DFT results

DFT-PBEsol run on V6AlFeN2 (space group Amm2) finished: mean distance from Al to its 8 nearest neighbours = 2.602 Å
DFT-r2SCAN run on TlAl₃Ni₆Y₂ (space group #12) finished: mean distance from Al to its 8 nearest neighbours = 2.535 Å, mean distance from Tl to its 8 nearest neighbours = 2.677 Å
rVV10 run on Ag6Cu3Al5Sn (space group Fmm2) finished: mean distance from Al to its 8 nearest neighbours = 2.890 Å
DFT-r2SCAN run on GaAl₂Co₃Mn₃Ta₃ (space group #44) finished: mean distance from Al to its 8 nearest neighbours = 2.549 Å
DFT-r2SCAN run on AlTaO4 (space group P2/c) finished: mean distance from Al to its 8 nearest neighbours = 2.177 Å